Task: estimate the r2SCAN with HSE06 band edges result for ZrGa on c-BN(110) (remark: this method failed its lab check).
Answer: electron barrier 2.69 eV and hole barrier 3.10 eV

Q: What does DFT (r2SCAN) give for largely disordered Ir3Tl on amorphous ZrO2 (remark: a learned potential made the glass; this method failed its lab check)?
A: The effective work function is 4.477 eV.

Task: estimate the DFT (r2SCAN) result for P substituting for Si at the type-A NiSi2(111)/Si(111) interface (0.49×10¹⁴ per cm²) (remark: the Fermi level reaches a band edge; an idealized interface; this method failed its lab check).
Answer: shift of the electron barrier (doped less clean) -0.15 eV

Task: estimate the r2SCAN+rVV10 result for monolayer MoSSe (Se side down) on As(0001).
Answer: unrelaxed work of separation 0.270 J/m², spacing 3.471 Å, work function of the contact 4.358 eV and change of vacuum level on adding the sheet 0.699 eV

Q: What does r2SCAN+rVV10 with HSE06 band edges give for InSe(0001) (P-6m2) contacted by PrMg(111) (remark: this method failed a lab check: a barrier's change between two metals on one substrate; 4f levels left out)?
A: The electron barrier is 0.53 eV and the hole barrier is 0.57 eV.

Task: estimate the r2SCAN with HSE06 band edges result for largely disordered Ca3Pd/amorphous HfO2, interfacial oxygen 2 nm⁻² (remark: a learned potential made the glass; doubtful).
Answer: hole barrier 4.606 eV

Q: What does DFT (r2SCAN) give for Gd5Si3 on Si(001), with segregated As?
A: The interface energy is -0.21 J/m².

Q: What does r2SCAN+rVV10 with HSE06 band edges give for trigonal La2O3(01-11) contacted by MoP(10-11) (remark: this method failed a lab check: a barrier's change between two metals on one substrate)?
A: The electron barrier is 2.01 eV and the hole barrier is 3.26 eV.

Task: estimate the r2SCAN+rVV10 result for P-3m1 Hf2N2S(0001) on P63/mmc MoTe2(0001).
Answer: work of separation 0.57 J/m², shortest distance across 3.24 Å and interface dipole 0.84 eV

Task: estimate the DFT (r2SCAN) result for largely disordered Mo3Ca/amorphous HfSiO4, interfacial oxygen 4.5 nm⁻² (remark: a learned potential made the glass; this method failed its lab check).
Answer: effective work function 3.664 eV

Q: What does r2SCAN+rVV10 give for Pb(111) in contact with rutile-type IrO2(110)?
A: The spacing is 1.63 Å.

Task: estimate the r2SCAN with HSE06 band edges result for Sc3Si5 on Si(001), with segregated N (remark: this method failed its lab check).
Answer: electron barrier 0.09 eV and hole barrier 1.03 eV

Q: What does r2SCAN+rVV10 give for RuAs2(010) on top of trigonal La2O3(0001)?
A: The work of separation is 0.56 J/m², the shortest distance across is 1.79 Å and the interface dipole is 1.50 eV.

Q: What does r2SCAN with HSE06 band edges give for RhIn deposited on H-terminated diamond(111) (remark: this method failed its lab check)?
A: The electron barrier is 4.81 eV and the hole barrier is 0.49 eV.

Task: estimate the hybrid DFT (HSE06) result for C substituting for Ge at the TiGe2(010)/Ge(001) interface (1.24×10¹⁴ per cm²) (remark: another sort of site lies lower; an idealized interface; the same calculation in r2SCAN failed its lab check).
Answer: shift of the electron barrier (doped less clean) -0.06 eV

Q: What does r2SCAN with HSE06 band edges give for Mo2C deposited on GaAs(110) (remark: this method failed a lab check: a barrier's change between two contacts on one III–V crystal; this method failed a lab check: a barrier's change between two nitrides or other such compounds on Si or Ge)?
A: The electron barrier is 0.31 eV and the hole barrier is 0.91 eV.

Task: estimate the DFT (r2SCAN) result for Pt3Ti/amorphous HfO2 (remark: a learned potential made the glass; this method failed a lab check: effective work function on HfO₂).
Answer: effective work function 4.584 eV

Q: What does r2SCAN+rVV10 give for NaI(100) on top of Cu2ZnGeS4(001)?
A: The work of separation is 0.29 J/m², the shortest distance across is 2.66 Å and the interface dipole is -0.60 eV.

Task: estimate the r2SCAN+rVV10 with HSE06 band edges result for Pm-3m CuAu3(100) on Cmc21 BaZnF4(010) (remark: this method failed a lab check: a barrier's change between two metals on one substrate).
Answer: electron barrier 2.06 eV and hole barrier 5.10 eV

Q: What does DFT (r2SCAN) give for VB deposited on β-Ga2O3(100)?
A: The interface energy is 1.10 J/m².

Task: estimate the r2SCAN+rVV10 with HSE06 band edges result for I-42d ZnGeAs2(110) on F-43m GaP(110) (remark: not checked against measurements).
Answer: valence offset (film less substrate) 0.61 eV and conduction offset (film less substrate) -0.58 eV

Q: What does r2SCAN+rVV10 give for F-43m CdS(110) on P-4m2 AlInP2(100) [zincblende (110)], fit 3?
A: The work of separation is 0.84 J/m², the shortest distance across is 2.13 Å and the interface dipole is -0.19 eV.

Q: What does DFT (r2SCAN) give for ScCu on AlN(000-1)?
A: The interface energy is 1.15 J/m².

Task: estimate the r2SCAN+rVV10 with HSE06 band edges result for Au(111) in contact with SiO2(001) (α-cristobalite type).
Answer: electron barrier 3.84 eV
Experimentally, Au on SiO2 (amorphous) has a Schottky barrier for electrons of 4.2 eV (film, metal-SiO2-Si(100) tunnel diodes, oxide 2-4 nm, mean value, C-V curves).

Task: estimate the r2SCAN+rVV10 result for 1T'-MoTe2(001) on top of CoSn2(100).
Answer: work of separation 0.50 J/m², shortest distance across 2.92 Å and contact potential 0.36 eV

Task: estimate the r2SCAN+rVV10 with HSE06 band edges result for ZnO(10-10)/Ca2GeO4(100).
Answer: valence offset (film less substrate) 0.84 eV and conduction offset (film less substrate) -2.09 eV

Q: What does hybrid DFT (HSE06) give for BeTe(110)/Ge(110) (remark: this method missed its lab check)?
A: The conduction offset (film less substrate) is 0.73 eV.

Q: What does r2SCAN+rVV10 give for Y2BiO2(103) on top of Pb3O4(100) (remark: this method failed a lab check: work of separation)?
A: The work of separation is 1.52 J/m².

Task: estimate the r2SCAN with HSE06 band edges result for Mg3Nb/amorphous HfO2 (remark: a learned potential made the glass; doubtful).
Answer: hole barrier 4.575 eV

Task: estimate the r2SCAN with HSE06 band edges result for Co deposited on SiGe(110).
Answer: electron barrier 0.81 eV and hole barrier 0.23 eV

Task: estimate the a dielectric-dependent hybrid + spin-orbit coupling result for β-Ga2O3/β-Al1.25In0.25Ga0.5O3, pseudomorphic on β-Ga2O3(−201) (remark: this method failed a lab check: barrier for holes).
Answer: hole barrier from the first layer into the second 0.130 eV

Q: What does r2SCAN+rVV10 with HSE06 band edges give for Cu2ZnSnS4(100)/Y2MoO6(100)?
A: The valence offset (film less substrate) is 1.66 eV and the conduction offset (film less substrate) is -0.34 eV.